Calculated properties

reaction Ru(cymene)(chd)* → Ru(cyclo[CH2CHCHCHCHCH])(cymene)* + H* on Ru(10-15), chd: 1,3-cyclohexadiene, cymene: p-cymene
functional: harmonic transition-state theory on r2SCAN+rVV10//rev-vdW-DF2
remark: the same calculation in rev-vdW-DF2 missed its lab check on barriers; an adsorbate's ring lies on the surface, and has nearly left its metal
log10 of the forward rate constant in s⁻¹ (200 °C): 13.0
log10 of the forward rate constant in s⁻¹ (300 °C): 13.1
log10 of the forward rate constant in s⁻¹ (400 °C): 13.1
log10 of the backward rate constant in s⁻¹ (300 °C, per site at unit coverages): 6.5